Calculated properties

Within r2SCAN + harmonic transition-state theory, an N vacancy near the Si$_3$N$_4$/Al$_{0.25}$Ga$_{0.75}$N interface, polar faces of Al$_{0.25}$Ga$_{0.75}$N (1.4 Å into the amorphous Si3N4 from interface 2, the N face, (000-1), of Al0.25Ga0.75N against Si3N4, total charge +1, reaction: the N vacancy + H2 → 2 H on its cations) (remark: one path at one site in one model; the bonds that change differ from those named; only H's modes are counted; no tunnelling; not checked against measurements) is found to have a H/D KIE for the reverse step at 125 °C of 2.1 and a H/D KIE for the reverse step at 400 °C of 1.7.